Calculated properties

ordered In0.75Ga0.25Sb (I-42m), neutral vacant gallium site (Va_Ga), 40-atom simulation cell, with respect to the elemental phases
functional: DFT-r2SCAN
remark: doubtful
formation enthalpy: 2.42 eV

Mg5Pt6Ni (Immm), neutral nickel antisite on the magnesium site (Ni_Mg) (site 1 of 3), 36-atom simulation cell, with respect to the elemental phases
functional: r2SCAN+rVV10
remark: doubtful: the cells may be in different spin or electronic states, so their differences needn't come from the stated change
formation enthalpy: 1.40 eV

Sr2ScSbO6 (I4/m), neutral vacant strontium site (Va_Sr), 30-atom simulation cell, with respect to the elemental phases
functional: DFT-r2SCAN
formation enthalpy: 10.03 eV

ordered MgS0.25Te0.75 (Pmm2), neutral tellurium antisite on the sulfur site (Te_S), 32-atom simulation cell, with respect to the elemental phases
functional: MACE-MPA-0 (machine-learned potential)
formation enthalpy: 0.91 eV

PbBi3Fe3TiO12 (P1), neutral vacant oxygen site (Va_O) (site 12 of 12), 40-atom simulation cell, with respect to the elemental phases
functional: mBEEF
remark: not the ground state; doubtful: it includes the strain energy of another functional's geometry
formation enthalpy: 3.95 eV

NiCu5In2 (P4/mmm), neutral O interstitial, 32-atom cell, from the pure elements
functional: DFT-r2SCAN
formation enthalpy: -0.49 eV

Zr3B4 (Immm), neutral vacant zirconium site (Va_Zr) (12-fold site), 35-atom simulation cell, B-rich chemical potentials
functional: PET-OMAD-S (machine-learned potential)
formation enthalpy: 3.89 eV

Y4RuIr (C2/c), neutral Y vacancy (4-fold site), 24-atom cell, from the pure elements
functional: DFT-PBEsol
formation enthalpy: 2.18 eV